Q: What does PBEsol+D3 give for C-site P (site 1 of 2) in carborundum (Cmc2₁, #36) (+2% (112̄0) epitaxial strain, dopant fraction 1/16) (remark: doubtful: it includes the strain energy of another functional's geometry)?
A: The substitution energy is 2.21 eV.

Q: What does DFT-PBEsol give for substitutional Ga in diamond-cubic germanium (Fd3̄m, #227) (sublattice concentration 1/32)?
A: The substitution energy is 0.14 eV.

Q: What does DFT-PBE give for Zn-site In in ordered Cd₀.₇₅Zn₀.₂₅Se (P4̄3m, #215) (sublattice concentration 1/4) (remark: doubtful: it includes the strain energy of another functional's geometry)?
A: The substitution energy is 0.77 eV.

Task: estimate the RPBE result for P-site Te in hexagonal trisodium phosphide (P6₃/mmc, #194) (sublattice concentration 1/6) (remark: doubtful).
Answer: substitution energy -0.73 eV

Task: estimate the DFT-PBE result for Ga-site Hg in gallium(III) antimonide (R3m, #160) (-1.5% (111) epitaxial strain, dopant fraction 1/16) (remark: doubtful).
Answer: substitution energy 0.79 eV

Task: estimate the PBEsol+D3 result for Al-site In (4-fold site) in Al₂NP (R3m, #160) (sublattice concentration 1/14) (remark: doubtful: it includes the strain energy of another functional's geometry).
Answer: substitution energy 2.00 eV

Task: estimate the PBE+D3(BJ) result for S-site I (site 3 of 5) in ZrHf₃S₅Se₃ (Pm, #6) (sublattice concentration 1/10).
Answer: substitution energy 0.71 eV

Task: estimate the r²SCAN+rVV10 result for Se-site Br in ordered Mg₀.₅Zn₀.₅Se (R3̄m, #166) (sublattice concentration 1/26) (remark: doubtful: it includes the strain energy of another functional's geometry).
Answer: substitution energy -0.45 eV

Q: What does MACE-MPA-0 (machine-learned potential) give for In substituting for Si (site 2 of 3) in Sn2Si3Ge5 (Cm) (1 in 9)?
A: The substitution energy is 0.23 eV.

Task: estimate the vdW-DF-C09 result for P-site Ge (next to 4 Ga) in ordered Ga₀.₇₅Al₀.₂₅P (Amm2, #38) (sublattice concentration 1/16) (remark: doubtful: it includes the strain energy of another functional's geometry).
Answer: substitution energy 1.50 eV

Q: What does MACE-MPA-0 (machine-learned potential) give for Sn-site Sb in A15 SnZr₃ (Pm3̄n, #223) (sublattice concentration 1/8)?
A: The substitution energy is -0.30 eV.

Q: What does DFT-r2SCAN give for O-site N (site 3 of 6) in ordered Ta₁.₅Nb₀.₅O₅ (Amm2, #38) (sublattice concentration 1/20) (remark: doubtful: it includes the strain energy of another functional's geometry)?
A: The substitution energy is 5.13 eV.

Task: estimate the DFT-r2SCAN result for Hf-site Zr in MoHfCN (P3m1, #156) (sublattice concentration 1/9).
Answer: substitution energy 0.04 eV

Task: estimate the SevenNet-0 (machine-learned potential) result for As-site C in gallium(III) arsenide (P3m1, #156) (sublattice concentration 1/18).
Answer: substitution energy 2.90 eV

Task: estimate the MACE-MPA-0 (machine-learned potential) result for O substituting for N in delta′-NbN (P63/mmc) (1 in 18).
Answer: substitution energy -0.43 eV

Q: What does DFT-PBE give for Pb-site Bi (next to 1 Se and 5 Te) in SnPb₃SeTe₃ (P4/mmm, #123) (sublattice concentration 1/12) (remark: doubtful)?
A: The substitution energy is 0.64 eV.